First-principles data

rev-vdW-DF2 predicts that SiBr$_{2}$I adsorbed on the (110) facet of tetragonal-phase MoSi$_{2}$ terminated by molybdenum and silicon has a minimum adsorbate–surface Br–Mo distance of 2.72 Å, a minimum adsorbate–surface Si–Mo distance of 2.47 Å, a shortest silicon-silicon bond from adsorbate to surface of 2.79 Å, a minimum adsorbate–surface I–Mo distance of 2.88 Å, a longest Br-Si bond length in the adsorbate of 2.58 Å and an intramolecular Si–I bond length of the adsorbed species of 2.83 Å.